Task: estimate the RPBE on r2SCAN+rVV10 geometries result for one Cu atom on suspended single-layer 1H-MoS2 with a pair of neighbouring V_S in the upper face (remark: not checked against measurements).
Answer: through-sheet diffusion barrier from above, starting at the landing site 3.98 eV and through-layer migration barrier for an atom landing on the lower face, relative to its landing site 3.04 eV